Compound	Space group	System	Theory	Remark	Conduction-band effective mass [m_0]
orthorhombic MnCd2SeTe2	#44	biaxial ε∥ = -3%, (001) plane	DFT (LDA)	doubtful: the gap is so narrow that the bands may be inverted	0.03